Computed values

C18H12P4 (P-1) was studied in PET-OMat-S+D3(BJ) (machine-learned potential), where its lowest optical phonon at the zone centre (negative if imaginary) equals 39.10 cm⁻¹.

Si2H6Cl5SeTa (Cmc2_1, no. 36) was studied in PBEsol0+SOC, where its calculated band gap equals 4.2 eV.

Li2O (Pnma) (at 16 GPa) was studied in MVS, where its calculated band gap equals 8.6 eV. Experiment gives Li2O (Fm-3m) at ambient pressure a band gap of 8.0 eV (single crystal).

HfNbF6 (P4/mmm, no. 123) (P4/mmm order with 67% unlike pairs) was studied in DFT-PBEsol, where its density of states within about 0.4 eV of the Fermi level equals 0.676 states/eV per atom and its energy relative to the Fm-3m order equals -3.790 meV/atom.

BaPdLiGa (R3m, no. 160) was studied in DFT-PBEsol, where its density of states within about 0.2 eV of the Fermi level equals 0.762 states/eV per atom, its mean Fermi velocity equals 3.269 10⁵ m/s, its shear modulus (Hill average) equals 13.81 GPa, its Young's modulus (Hill average) equals 37.39 GPa, its elastic constant C11 equals 85.59 GPa and its elastic constant C12 equals 47.65 GPa.

Within TPSS, Cs2NaFeF6 (Fm-3m, no. 225) is found to have a net magnetic moment of 0.5 μB/atom.

Within DFT-HSE06, Ni6Ga2Zn (C2/m, no. 12) is found to have a density of states within about 0.2 eV of the Fermi level of 0.448 states/eV per atom.

Within r2SCAN+D3(BJ), selenium dioxide (C2/c, no. 15) is found to have a hole mass (harmonic mean over directions) of 1.565 m_e.

Within TASK, Ac2SeTeBr2 (P-3m1) is found to have a mean electron effective mass of 0.42 m_e.

Within DFT (LDA), In2B4N5P (P3m1, no. 156) (remark: doubtful) is found to have a density of states within about 0.4 eV of the Fermi level of 0.241 states/eV per atom.

CsNaLaRuO6 (F-43m, no. 216) was studied in PBEsol+DMFT, where its largest lasting moment of a d shell in the paramagnet equals 0.511 μB, its largest instantaneous moment of a d shell equals 1.763 μB and its mass enhancement of the quasiparticles equals 1.252.

Within HSE03, Ti3Ga2 (P4/mbm, no. 127) is found to have a lowest optical phonon at the zone centre (negative if imaginary) of 109.4 cm⁻¹.